Ni2 Si4 Ti1 W1 (space group P2/m) / PET-OMat-S (machine-learned potential) (remark: without LO-TO splitting) / highest Γ-point phonon frequency 423 1/cm